Q: What does r²SCAN give for V_Si near the interface of 4H-SiC with SiO2 on both polar c-plane faces (3.8 Å into the 4H-SiC from interface 2, the C face, (000-1), of 4H-SiC against SiO2, at a site bonded to 4 C) (remark: one site in one model; the defect moves or rebonds away from this site; the same calculation in HSE06 missed its lab check)?
A: The +2/+1 trap level above the valence band edge of 4H-SiC is 0.85 eV, the +1/0 trap level above the valence band edge of 4H-SiC is 1.58 eV and the 0/-1 trap level above the valence band edge of 4H-SiC is 1.30 eV.